Simulation summary

Within r2SCAN0, LiLu2AuO2Te2 (space group P-4m2) is found to have a theoretical band gap of 2.01 eV.
CuZrGe (space group I4/mmm) (on the lattice of CuTiGe) was studied in HSE, where its theoretical band gap equals 0.00 eV.
Within HSE, LiZrCu4 (space group F-43m) (+4.5% shear strain between [110] and [001]) is found to have a theoretical band gap of 0.00 eV.
MgGaAlSeS2Te (space group P1) (-0.8% biaxial strain in the (001) plane) was studied in r2SCAN+SOC, where its theoretical band gap equals 2.50 eV.
Within HSE, ScRu2P2 (space group I4/mmm) is found to have a theoretical band gap of 0.00 eV.
Within HSE, NaBeAs (space group P63/mmc) is found to have a theoretical band gap of 2.01 eV.
VWB4 (space group Immm) was studied in HSE, where its theoretical band gap equals 0.00 eV.
Within AK13, MgHfF6 (space group C2/m) (on the lattice of MgTiF6) is found to have a theoretical band gap of 8.62 eV.
CaBi2O6 (space group P-31m) was studied in DSH, where its theoretical band gap equals 3.97 eV.
TiSi3C4 (space group Amm2) (+2.25% uniaxial strain along [010], other dimensions held) was studied in DD-r2SCANH, where its theoretical band gap equals 2.30 eV.
Within HSE, CaNiLiGa (space group R3m) is found to have a theoretical band gap of 0.00 eV.
Within r2SCAN+rVV10, ZrRuAuZn (space group Pmmm) (on the lattice of ZrRuRhZn) is found to have a theoretical band gap of 0.00 eV.
SiC (space group P3m1) (-1.5% biaxial strain in the (11-20) plane) was studied in HSEsol, where its theoretical band gap equals 2.39 eV. Measurements on unstrained SiC (6H, P63mc) find a band gap of 3.0 eV (300 K).
IrPt5Ni3 (space group P31m) was studied in r2SCAN+rVV10, where its theoretical band gap equals 0.00 eV.
CaZn2P2 (space group P-3m1) was studied in HSE06@PBE, where its theoretical band gap equals 1.58 eV.
ordered YInSe2.5S0.5 (space group Cm) (-1.5% uniaxial strain along [001]) was studied in HSE06+D3(BJ), where its theoretical band gap equals 1.35 eV.